Calculated properties

Crystal, Symmetry, Method, Lowest optical phonon at the zone centre (negative if imaginary) [cm⁻¹]
CrRh5, Cmmm, GGA-PBEsol, 148.8